Simulation summary

orthorhombic calcium tin sulfide Ca<sub>2</sub>Sn<sub>2</sub>S<sub>5</sub> [Cmc2<sub>1</sub>] by r²SCAN+rVV10 shifted to the HSE06 gap => calculated offset of the absorption onset above the band gap 0.15 eV, lowest photon energy with direct absorption coefficient α<sub>dir</sub> ≥ 10 μm⁻¹ 3.18 eV, direct absorption coefficient at 589 nm 2.2 per μm, η<sub>max</sub> of an ideal 0.5 μm thick solar cell (direct transitions only) 20.6 %
Zr3NiPtAuAl3 [P-6] by r²SCAN => PDOS(E<sub>F</sub>) of zirconium 4d orbitals per eV per atom of Zr 0.73, PDOS(E<sub>F</sub>) of nickel 3d orbitals per eV per atom of Ni 0.24, PDOS(E<sub>F</sub>) of platinum 5d orbitals per eV per atom of Pt 0.19, PDOS(E<sub>F</sub>) of gold 5d orbitals per eV per atom of Au 0.096, PDOS(E<sub>F</sub>) of aluminum 3p orbitals per eV per atom of Al 0.23